Simulation summary

Compound	Case	Functional	Remark	Result
OH-terminated α-cristobalite SiO2(101) with 4.9 OH nm⁻² as single silanols	reaction O-La(C5H5)2* + H2O → O-La(C5H5)(OH)* + CpH (co-reactant's ligand exchange; following O-H* + LaCp3 → O-La(C5H5)2* + CpH; the grafted La is bonded to two O and two OH of the surface), periodic cell with a 1.63 nm² cross section	HSE06-D3(BJ)//r2SCAN+rVV10	-	slab LUMO energy relative to vacuum after the reaction step (any gaseous product removed) -1.27 eV
hydroxylated rutile SnO2(110), with 4.7 terminal OH and 4.7 bridging OH per nm²	reaction O-Sn(OMe)3* + H2O → O-Sn(OH)(OMe)2* + MeOH (co-reactant's ligand exchange; following O-H* + Sn(OMe)4 → O-Sn(OMe)3* + MeOH; the grafted Sn is bonded to one O and one OH of the surface), periodic cell with a 1.29 nm² cross section	HSE06-D3(BJ)//r2SCAN+rVV10	sensitive to the slab's thickness; the starting surface has a lower form	slab LUMO energy relative to vacuum after the reaction step (any gaseous product removed) -5.16 eV
otherwise clean GaP(001) 2×4 surface with mixed dimers	reaction AsH2C(CH3)3(g) + CH3* → AsHC(CH3)3* + CH4(g) (exchange with a surface group; the molecule's H atom bonds to the surface group's C atom, and the rest of the molecule stays on the surface) at a surface Ga atom, next to one H-capped P atom, supercell area 2.36 nm²	HSE06-D3(BJ)//r2SCAN+rVV10	its k-points omit Γ, so the gap may be too wide	slab LUMO energy relative to vacuum after the reaction step (any gaseous product removed) -3.13 eV
H-terminated Ge(100)-(2×1) (one H per dimer atom)	etch step (*Ge)2GeF2 + HF(g) + HF(g) → (*Ge)GeF3 + *GeH + HF(g) (HF breaking the Ge-Ge back bond, with a second HF as the proton's relay; once the site has reacted with 1 HF), periodic slab with a lateral area of 1.28 nm²	r2SCAN+rVV10	its k-points omit Γ, so the gap may be too wide	lowest unoccupied energy level of the slab relative to vacuum after the reaction step and removal of any gaseous product -3.99 eV
H-terminated Si(100)-(2×1) with one H per dimer atom	reaction Si-H* + Mg(EtCp)2 → Si-Mg(EtCp)* + EtCpH (ligand exchange on a hydrogen-ended surface), periodic cell with a 1.18 nm² cross section	HSE06-D3(BJ)//r2SCAN+rVV10	its k-points omit Γ, so the gap may be too wide	slab LUMO energy relative to vacuum after the reaction step (any gaseous product removed) -3.03 eV
otherwise H-covered Si(001)-2×1, with its top layer of Ge	reaction GeH2C4H9* → GeH3* + CH2C(CH3)2(g) (β-hydride elimination; the group's β H atom goes to the Ge atom that bore the alkyl) at the two atoms of one dimer (Ge-GeH2C4H9 and Ge-H), periodic cell with a 2.36 nm² cross section	HSE06-D3(BJ)//r2SCAN+rVV10	its k-points omit Γ, so the gap may be too wide	slab LUMO energy relative to vacuum after the reaction step (any gaseous product removed) -3.07 eV
4H-SiC(0001), with one H on each top Si atom	etch step (*C)3Si• + CH3Cl(g) → (*C)3SiCl + CH3(g) (the dangling bond taking Cl from CH3Cl), 0.98 nm² cell	HSE06-D3(BJ)//r2SCAN+rVV10	on the hexagonally stacked one of this polytype's two terraces	lowest unoccupied energy level of the slab relative to vacuum after the reaction step and removal of any gaseous product -3.25 eV
β-Si3N4(0001) with 6.0 NH2 and 6.0 NH per nm²	reaction N-H* + Sn(tBu)(NMe2)3 → N-Sn(tBu)(NMe2)2* + HNMe2 (first ligand exchange), 1.50 nm² cell	HSE06-D3(BJ)//r2SCAN+rVV10	-	slab LUMO energy relative to vacuum after the reaction step (any gaseous product removed) -0.82 eV